Within r2SCAN+U, Cu3Co3Te2O12 (I213, No. 199) is found to have a B0 of 162 GPa.